Simulation summary

At the rigid-ion Morse (force field) level, strontium metagermanate (SrGeO3) (No. 155) shows a wavenumber of the lowest-lying optical phonon at the Brillouin zone centre (negative if imaginary) of 49.16 1/cm. According to PBE+D3(BJ), As2P5Br3 (No. 8) has a ρ of 4.077 g/cm3, a nearest-neighbor distance averaged over all atoms of 2.436 Å, a unit-cell parameter a of 11.18 Å, a lattice parameter b of 3.473 Å, a cell length c of 11.72 Å and an angle between the a and c axes of the conventional cell of 102.8 degrees. At the PBEsol level, strontium tin titanium oxide (Sr3SnTi2O9) (No. 123) shows a CBM effective mass of 0.59 mₑ. At the PET-OMat-S (machine-learned potential) level, ordered Hf0.5Ti0.5N (No. 59) shows a wavenumber of the lowest-lying optical phonon at the Brillouin zone centre (negative if imaginary) of 133.7 1/cm. At the PBE+D3(BJ) level, ordered SnS1.5Se0.5 (No. 156) shows a mean atomic volume of 23.2 Å3/atom. At the PBE level, HfTi5N6 (P-1) (remark: doubtful: it relaxed to a cell whose proportions differ from the given one's by over 8%; without LO-TO splitting) shows an ω_max(Γ) of 626 1/cm. At the MACE-MPA-0 (machine-learned potential) level, strontium lead hafnium oxide (Sr2PbHf3O9) (No. 123) (shear strain of +2.4% between the [100] and [001] directions) shows an energy relative to the unstrained structure of 1.990 meV/atom and a τ_shear of 1.868 GPa. At the PBEsol level, calcium zinc oxide (Ca4ZnO5) (No. 166) shows a CBM effective mass of 0.55 mₑ.